DFT results

1. Sc3Co2Ni [P4/mmm]: SevenNet-l3i5 (machine-learned potential) frequency of the highest optical mode at Γ in the computed cell 279.8 cm-1
2. AgBiO2 [C2/m, No. 12]: SevenNet-l3i5 (machine-learned potential) frequency of the highest optical mode at Γ in the computed cell 525.2 cm-1
3. HfGeO4 [I41/amd, No. 141]: r²SCAN+D3(BJ) frequency of the highest optical mode at Γ in the computed cell 928.9 cm-1
4. Na2HOBr [P21/m, No. 11]: r²SCAN+D3(BJ) frequency of the highest optical mode at Γ in the computed cell 3767 cm-1
5. Y4MnFeZn2C2 [I4/mmm]: DFT-HSE06 (remark: doubtful) frequency of the highest optical mode at Γ in the computed cell 656.0 cm-1
6. LuVSe4 [I41/a, No. 88]: DFT-r2SCAN frequency of the highest optical mode at Γ in the computed cell 344.1 cm-1
7. Na2In4ICl5 [C2/m, No. 12]: PET-OMat-S (machine-learned potential) frequency of the highest optical mode at Γ in the computed cell 139.4 cm-1
8. CrWSb4 [I422, No. 97]: MACE-MPA-0 (machine-learned potential) frequency of the highest optical mode at Γ in the computed cell 164.2 cm-1, E_mix (ref. CrSb2 and WSb2, both I4/mcm) -13.18 meV/atom